C6H6IKO4S (P2_1/c)
functional: r2SCAN+rVV10
bulk modulus: 13 GPa

LaAu2AlSi (P4/nmm)
functional: r²SCAN
bulk modulus: 112 GPa

C14H23NOSi (P-1)
functional: r2SCAN+rVV10
bulk modulus: 9 GPa

MgNi9Y2 (R3m)
functional: r²SCAN
bulk modulus: 147 GPa

B2Ir3Tb (P6/mmm)
functional: r²SCAN
bulk modulus: 265 GPa

Ir2AuZn3 (Cmmm)
functional: r²SCAN
bulk modulus: 198 GPa

Rh2Si2Sm (I4/mmm)
functional: r²SCAN
bulk modulus: 159 GPa

HfSbSe4 (C2/m)
functional: r2SCAN+rVV10
bulk modulus: 32 GPa

AgBi2Se3Cl (P21/m)
functional: r2SCAN+rVV10
bulk modulus: 50 GPa

Mo2Ta5Ti5 (C2/m)
functional: r²SCAN
bulk modulus: 168 GPa

As4CaY2Zr (P2/m)
functional: r²SCAN
bulk modulus: 81 GPa

As2LaRh5 (Immm)
functional: r²SCAN
bulk modulus: 177 GPa

CaCu3P2 (C2/m)
functional: r²SCAN
bulk modulus: 101 GPa

CuK2S4Ta (Fddd)
functional: r2SCAN+rVV10
bulk modulus: 25 GPa

In3Nb13 (Amm2)
functional: r²SCAN
bulk modulus: 157 GPa

SrZn2MnF8 (I-4)
functional: r2SCAN+U
bulk modulus: 79 GPa